{"formula": "Ca2Ge2Mg", "sg": "P4/mbm, No. 127", "xc": "DFT-r2SCAN", "enthalpy of formation [eV atom⁻¹]": -0.61}
{"formula": "LiSrBS3", "sg": "Pnma", "xc": "r2SCAN + SOC", "valence-band spin splitting [meV]": 0.00, "linear-in-k valence-band spin-splitting parameter [eV Å]": 0.00, "conduction band spin-splitting energy [meV]": 0.00, "k-linear conduction-band spin-splitting coefficient [eV Å]": 0.00}
{"formula": "La3Se4Sr", "sg": "Cmmm, No. 65", "xc": "r2SCAN+rVV10", "interband ε2 at 0.5 eV": 27, "interband ε2 at 0.75 eV": 5.4, "interband ε2 at 1 eV": 2.3, "interband ε2 at 1.25 eV": 1.6, "interband ε2 at 1.5 eV": 1.6, "interband ε2 at 2 eV": 3.1}
{"formula": "Hf4MnPd", "sg": "P4/mmm, No. 123", "xc": "DFT-r2SCAN", "absolute local spin moment on Mn including SOC [μB]": 3.80, "spin contribution to the total magnetic moment with SOC [μB per formula unit]": 3.64}
{"formula": "HfS4Ti", "sg": "C2/m, No. 12", "xc": "r2SCAN+rVV10", "compression modulus [GPa]": 40}
{"formula": "Fe10HfLa", "sg": "Pmmm, No. 47", "xc": "DFT-r2SCAN", "ρλ along the worst axis [×10⁻¹⁶ Ω m²]": 29.4, "spin polarisation of the current [%]": 41}
{"formula": "C14 Laves phase TiFe2", "sg": "P63/mmc", "experiment": "formation enthalpy = -87.446 kJ/mol (298 K)", "xc": "DFT-r2SCAN", "enthalpy of formation [eV atom⁻¹]": -0.21}
{"formula": "Al4Cu2Ir", "sg": "Cmmm, No. 65", "xc": "DFT-r2SCAN", "Ir 5d contribution to N(EF) in states per eV per Ir atom": 0.39, "Cu 3d contribution to N(EF) in states per eV per Cu atom": 0.078, "Al 3p contribution to N(EF) in states per eV per Al atom": 0.20}
{"formula": "Ba2Ag2Br", "sg": "R-3m", "xc": "r2SCAN+rVV10", "electric field gradient (EFG) Vzz at bromine nuclei [×10²¹ V/m²]": -3.36, "Br-site field-gradient asymmetry parameter": 0.00, "unsigned quadrupole coupling constant (QCC) of Br [MHz]": 25.1, "frequency of the uppermost Br NQR line [MHz]": 12.5}
{"formula": "AgSn2Sr2", "sg": "C2/m, No. 12", "xc": "DFT-r2SCAN", "bare conduction-electron plasma energy Ep [eV]": 2.76, "smallest principal value of unscreened ħω_p [eV]": 1.95, "lowest bulk plasmon energy [eV]": 11.45, "solar energy absorption of an opaque layer [%]": 55, "T_vis of a 10 nm film [%]": 27, "width of the photon-energy range with hyperbolic dispersion [eV]": 0.06}
{"formula": "Al9Cu2Y3", "sg": "Immm, No. 71", "xc": "DFT-r2SCAN", "interband ε2 at 0.5 eV": 63, "interband ε2 at 0.75 eV": 51, "interband ε2 at 1 eV": 36, "interband ε2 at 1.25 eV": 40, "interband ε2 at 1.5 eV": 32, "interband ε2 at 2 eV": 30}
{"formula": "B2IrPt3", "sg": "C2/m, No. 12", "xc": "DFT-r2SCAN", "11 component of the elastic stiffness tensor in Voigt notation [GPa]": 315, "12 component of the elastic stiffness tensor in Voigt notation [GPa]": 275, "13 component of the elastic stiffness tensor in Voigt notation [GPa]": 183, "22 component of the elastic stiffness tensor in Voigt notation [GPa]": 297, "23 component of the elastic stiffness tensor in Voigt notation [GPa]": 173, "33 component of the elastic stiffness tensor in Voigt notation [GPa]": 451}